| compound | space group | case | theory | formation energy [eV] |
|---|---|---|---|---|
| HfZrSi2O8 | I-4m2 | neutral Zr on the Si site (Zr(Si)) (site 2 of 2), 36-atom supercell, referenced to the pure elements | DFT (PBE) | 1.3 |